Simulation summary

PET-MAD-S 1.6 (machine-learned potential) run on Ti3C2 MXene (P6_3/mmc) finished: atomic volume = 12.4 Å3/atom
PBE run on W3GeSi5 (Cm), -3% biaxial strain in the (010) plane, other dimensions held (remark: doubtful) finished: electronic density of states near the Fermi level (within about 0.2 eV) = 0.085 states/eV per atom
PBE run on PdNi3Si4 (Pm), -1.2% uniaxial strain along [001] finished: electronic density of states near the Fermi level (within about 0.2 eV) = 0.251 states/eV per atom
vdW-DF2 run on Pb2ZrSnO6 (Cm) finished: m_e* = 0.45 m_e
LDA run on In3GaH12 (R-3m) finished: enthalpy of formation = 0.15 eV/atom
PBEsol run on Ba2PbTiO6 (Pmm2), -2.4% uniaxial strain along [100] (remark: doubtful) finished: hole conductivity effective mass (directional harmonic mean) = 2.267 m_e
PBE+D3(BJ) run on ZrV2SSe5 (P3m1) finished: calculated density = 5.667 g/cc, mean distance to the closest neighbouring atom = 2.525 Å, length of lattice vector a = 3.473 Å, c-axis lattice parameter = 17.40 Å, mean bond length between the V site and its 6 nearest neighbours = 2.507 Å
MS2 run on Pb2TiSnO6 (Pmm2) (remark: doubtful: it includes the strain energy of another functional's geometry) finished: enthalpy of formation = -2.03 eV/atom
PBE+D3(BJ) run on HfS2 (P-3m1), on the lattice of HfSe2 finished: elastic stiffness coefficient c33 = 9.14 GPa, elastic stiffness coefficient c44 = 5.22 GPa, ν_H = 0.123
PBE run on Nb4TiCN4 (R3m), at 7.5 GPa finished: electronic density of states near the Fermi level (within about 0.2 eV) = 0.443 states/eV per atom
AM05 run on TaNbC2 (P-6), at 10 GPa finished: atomic volume = 11.5 Å3/atom
PET-MAD-S 1.6 (machine-learned potential) run on KAgF2 (P-3m1) finished: enthalpy of formation = -1.98 eV/atom
PBEsol run on 2H-SiGe, -2.4% biaxial strain in the (0001) plane, other dimensions held finished: strain energy = 17.58 meV atom⁻¹, half-trace of the in-plane stress tensor (compression negative) = -5.714 GPa
PBE run on ZnGeN2 (P3m1), +2.4% uniaxial strain along [11-20], other dimensions held finished: mean distance to the closest neighbouring atom = 1.900 Å, minimum distance from Ge to its nearest neighbors = 1.803 Å, largest Ge–ligand distance in the first coordination shell = 2.022 Å
HSE03 run on α-quartz GeO2 finished: calculated E_gap = 4.81 eV [observed: band gap 6.6 eV (hexagonal, quartz type)]
rev-vdW-DF2 run on Mo3VS2Te6 (Pmm2), -1.5% biaxial strain in the (010) plane finished: half-trace of the in-plane stress tensor (compression negative) = -2.210 GPa